When an I_Se center in Y2MnSe4 (I4_1/amd, tetragonal) (substitution level 1/16) is calculated with PBEsol (remark: doubtful: the moment doesn't fit the electron count, so bands are partly filled on this k-mesh), the net spin magnetic moment per cell is 19.16 μB and the largest local spin magnetic moment μ_spin is 4.219 μB.